Simulation summary

Compound & Space group & System & Theory & Remark & Result \\
\hline
substrate-free film comprising 3 (111) cation planes of the cubic HfO2 crystal (P-43m) & - & bare, held to its symmetry & r2SCAN on r2SCAN+rVV10 geometries & not checked against measurements & energy of the uncleaved crystal above the bulk monoclinic phase (space group P21/c) 176.4 meV per cation \\
OH⁻-induced rupture of the Si–F bond of Si(OH)2F-F in aqueous media & - & 3 further explicit waters, etchant at 1 mol/L, associative path & ωB97M-V/SMD//B3LYP-D4 & this method missed its lab check & gas-phase electronic contribution to the activation free energy at 25 °C 59.2 kJ mol⁻¹; implicit-solvent correction to the activation free energy at 25 °C -6.4 kJ mol⁻¹; zero-point vibrational energy (ZPVE) contribution to the Gibbs energy of activation at 25 °C -5.0 kJ mol⁻¹; ΔH_therm contribution to ΔG‡(25 °C) -4.7 kJ mol⁻¹; entropic component of the activation free energy (−TΔS, 25 °C) 11.0 kJ mol⁻¹ \\
OH-terminated α-cristobalite SiO2(101) bearing 4.9 single Si–OH groups per square nanometer & - & O atom (in C6H20Hf2N3O3; bonded to H and 2 Hf) of the adsorbed product of the step Hf-O-H* + Hf(NMe2)4 → Hf-O-Hf(NMe2)3* + HNMe2 (earlier: HfCl4 binds at O-H and loses Cl as HCl, then H2O replaces the grafted group's Cl with OH, releasing HCl (three times)), coverage 0.61 per nm² & r2SCAN ΔSCF on r2SCAN+rVV10 geometries & its lab check passed, but had no case like this; the product may have lower forms & O 1s BE (vs. E_vac of the adsorbate-free surface, one-point calibration to experiment) 537.76 eV; O 1s BE shift from the substrate signal -0.21 eV; initial-state part of BE(O 1s) − BE(substrate O 1s) 0.00 eV; final-state component of the O 1s CLS (referenced to the substrate line) -0.21 eV \\
a free-standing (110) film of 8 cation layers cut from cubic (fluorite, Fm-3m) CeO2 & - & bare & r2SCAN+rVV10 & not checked against measurements & mean d(M–O_3c) at the surface 2.31 Å; mean QTAIM charge of surface O with 3 nearest-neighbour cations -1.16 e \\
gaseous SiF3(Me-amd) & - & name: (N,N'-dimethylacetamidinato)trifluorosilane & ωB97M-V//ωB97X-D3(BJ) & - & cation relaxation energy (E_relaxed − E_neutral geometry) -0.33 eV \\
amorphous In-Ga-Zn oxide (In:Ga:Zn = 10:1:1) & - & O atom (bonded to 2 In and 1 Ga; 2.13 Å from the defect) at interstitial H (charge +1; as a hydroxyl; nearest metals In at 2.5 Å, In at 2.6 Å, Zn at 2.8 Å, In at 3.1 Å and Ga at 3.3 Å) & HSE06 on r2SCAN geometries & such values missed their lab check; a learned potential made the glass & NQCC C_Q for ¹⁷O 3.41 MHz \\
Co(acac)2 adsorbed on Si-terminated CoSi2(111) precovered with 16.1 Si per nm² & - & 1.49 nm² cell, acac: acetylacetonate & r2SCAN+rVV10//rev-vdW-DF2 & the same calculation in rev-vdW-DF2 missed its lab check on clean surfaces; may be bound too weakly, as this method favours another spin & adsorbate binding energy (negative = attractive) -1.91 eV; weakening of adsorption relative to the clean surface (positive if weaker) 0.26 eV \\
non-crystalline InGaZnO4 formed by cooling at 270 kelvin per picosecond & - & Zn atom (bonded to 4 O; 3.52 Å from the defect) at an O vacancy holding one H (charge +1; as H on metal; the missing O was bonded to 1 In and 3 Zn; nearest metals Zn at 1.9 Å, Zn at 2.3 Å, In at 2.6 Å, Zn at 2.9 Å and Ga at 3.2 Å) & r²SCAN & not checked against measurements; a learned potential made the glass; includes a lasting rearrangement of the glass; without the cell's charged background, about 0.2 eV higher per unit of positive charge; with the core hole its sign may differ & Zn 1s binding energy shift in the initial-state approximation, relative to the Zn mean in the pristine film -0.42 eV; initial-state Zn 1s core-level shift (CLS) from the same atom's binding energy in the pristine structure -0.16 eV \\
bare Cu(111) & - & inhibitor layer of methanethiol (bound by MeSH → CH3S* + ½ H2), 1.48 nm² cell & RPBE//r2SCAN+rVV10 & r2SCAN+rVV10 missed its lab check on layers' densities and losses & saturation uptake per unit area, until sites run out or further molecules gain over 0.9 eV less than the first 6.1 molecules per nm² \\
amorphous In-Ga mixed oxide with a molar In-to-Ga ratio of 1:1 & - & O atom (bonded to 1 In and 2 Ga; 3.06 Å from the defect) at interstitial H (charge -1; as H on metal; nearest metals In at 1.8 Å, Ga at 2.7 Å, In at 2.8 Å, Ga at 2.9 Å and Ga at 3.1 Å) & LAK on r2SCAN geometries & such values missed their lab check; a learned potential made the glass; usually not the lowest form at this charge & NQCC C_Q for ¹⁷O 4.80 MHz \\
clean TiN(100) surface & - & C atom (bonded to H and 2 C, and to Ti of the surface; one of 2 alike) of intact adsorbed benzaldehyde, coverage 0.86 per nm² & r2SCAN on r2SCAN+rVV10 geometries & - & Bader charge on C in the ground state -0.25 e; q_Bader(C) with the core hole (hole charge included) -1.31 e; adsorbate Bader electron gain in the core-hole state (overstates charge transfer) 0.65; max–min spread in initial-state C 1s chemical shifts among like atoms 0.29 eV \\
HfCl4 on a-Si3N4 with 4.3 F and 4.3 NH per nm² & - & coverage 0.86 per nm², intact & rev-vdW-DF2//r2SCAN+rVV10 & not checked against measurements; one small patch, and a learned potential made the glass; the surface is metastable, as it has a lower form & electronic adsorption energy ΔE_ads, exothermic negative -0.80 eV \\
wurtzite Al0.83Sc0.17N with Lu on 12.5% of the cation sites & - & stress-free, one quasi-random Al34Sc8Lu6N48 cell, single domain & PBEsol & not checked against measurements & stress-form piezoelectric constant (e33) 2.42 C/m2; stress-form piezoelectric constant (e31) -0.76 C/m2; stress-form piezoelectric constant (e15) -0.27 C/m2; e31,f piezoelectric coefficient of a substrate-clamped film -2.26 C/m2 \\
gas-phase dissociation ZrF4(thf)⁻ → ZrF4⁻ + THF & - & thf: tetrahydrofuran & ωB97M-V//ωB97X-D3(BJ) & not checked against measurements; the ion is at best metastable; a dipole-bound anion wouldn't show in this basis & D(0 K) 0.31 eV \\
gas-phase reaction HfCl4 + SiF(OH)(OSiH3)2 → Hf(OSiF(OSiH3)2)Cl3 + HCl & - & second reactant: a molecular model of a silanol beside a fluoride; surface modeled: silica & transition-state theory with Eckart tunneling on PW6B95-D3(BJ)//ωB97X-D3(BJ) & not checked against measurements; another of the model's groups binds in the highest saddle, which may lie too low; overstated, as the saddle lies below the reactants & log₁₀[k∞(100 °C)/(cm³ molec⁻¹ s⁻¹)] -15.3; log₁₀[k∞(200 °C)/(cm³ molec⁻¹ s⁻¹)] -15.6; log₁₀[k∞(300 °C)/(cm³ molec⁻¹ s⁻¹)] -15.7; log₁₀[k∞(400 °C)/(cm³ molec⁻¹ s⁻¹)] -15.8 \\
alpha-Al2O3 & R-3c & cadmium-for-aluminum substitution (CdAl), net spin 2 μB at charge +1 and 1 μB at charge 0 & DD-r2SCAN & - & transition level ε(0/+) measured from the VBM 1.61 eV; donor ionization energy (0/+) 8.54 eV \\
CH3NHCCH adsorbed on Al/Co-terminated CoAl(110) & - & - & r2SCAN+rVV10//rev-vdW-DF2 & the same calculation in rev-vdW-DF2 missed its lab check; the slab's lower magnetic state isn't used & adsorbate binding energy (negative = attractive) -3.71 eV; energy of formation from CH4(g), NH3(g) and H2(g) 2.87 eV \\
[WO2(C2O4)(OH)2]2- in aqueous media & - & octahedral, singlet, ligand bound by 2 carboxyl O; ligand, in any protonation state: oxalate & ωB97M-V/SMD//B3LYP-D4 with 12 explicit outer waters & - & total IAO charge on the outer water molecules -0.35 e \\
H adatom on the Ru(10-15) surface with an initial O areal density of 13.3 nm⁻² & - & 1.35 nm² cell & r2SCAN+rVV10//rev-vdW-DF2 & the same calculation in rev-vdW-DF2 missed its lab check on clean surfaces; the layer rearranges into a higher form than its reference, and a lower one may exist; the search may have missed a lower arrangement of the layer & formation energy w.r.t. H2 gas 0.17 eV; weakening of adsorption relative to the clean surface (positive if weaker) 0.92 eV \\
bond scission of PCl⁺ in vacuum leading to separated P⁺ and Cl & - & - & ωB97M-V//ωB97X-D3(BJ) & not checked against measurements & D(0 K) 4.65 eV \\
(31-40)-oriented 180° domain wall in AlN with the wurtzite structure & - & an IDB* with a kink every 3½ cells, whose step moves those kinks, at -4% biaxial strain across the polar axis & HSE06 on r2SCAN+rVV10 geometries & not checked against measurements; small changes of the gap are unreliable & theoretical energy band gap (of a single domain, on the supercell's k-mesh) 6.11 eV; theoretical energy band gap (with the walls, on the supercell's k-mesh) 6.14 eV; valence-band edge shift with respect to the single domain -0.05 eV; ΔE_CBM (vs. single domain) -0.01 eV \\
gas-phase reaction Ir(hfac)(C2H4)2 → Ir(C2H4)2 + hfac & - & hfac: hexafluoroacetylacetonato & PBE0-D3(BJ) & not checked against measurements & BDE_298 387.0 kJ mol⁻¹; reaction entropy at 298 K and 1 bar 226 J/(mol K) \\
substitutional fluorine impurity (F_O) in amorphous In-Ga-Zn-O of composition In:Ga:Zn = 2:1:1 & - & at an O site originally bonded to Zn at 1.91 Å, Zn at 1.95 Å, In at 2.13 Å, In at 2.14 Å, Fermi level at the conduction band minimum, against ½F2 and ½O2 & HISS & a learned potential made the glass; not checked against measurements; one site in one model; may include the glass's own relaxation & E_form, charge state +1 -0.04 eV \\
gas-phase dissociative ionization e⁻ + SiH2(NHMe2) → SiH2⁺ + HNMe2 + 2 e⁻ & - & - & CCSD(T)//ωB97X-D3(BJ) & not checked against measurements & thermochemical threshold at 0 K 10.52 eV \\